According to PBEsol, antiperovskite Ca3PbO (space group Pm-3m) has a heat of formation of -1.63 eV atom⁻¹.
According to WC, substitutional Se on the Cl site (Se_Cl) in Cu3TeS3Cl (space group R3m) (1-in-4 doping, with +0.8% equibiaxial strain parallel to (0001)) has a computed largest spacing between adjacent energy levels near the Fermi level of 0.544 eV and a computed E_LUMO − E_HOMO of 0.000 eV.